| crystal | case | functional | remark | total energy relative to the wurtzite structure [meV per formula unit] |
|---|---|---|---|---|
| rs-AlN doped with 8.33 cation% Ti and 8.33 anion% C | fully relaxed Al44Ti4C4N44 supercell, one special quasi-random structure | DFT (LDA) | the same calculation in r2SCAN+rVV10 missed its lab check | 140.7 |
| B3-type GaN with cation-site occupancies of 8.33% Mg and 8.33% Sn | fully relaxed Ga40Mg4Sn4N48 supercell, one special quasi-random structure | DFT (LDA) | not checked against measurements | 2.8 |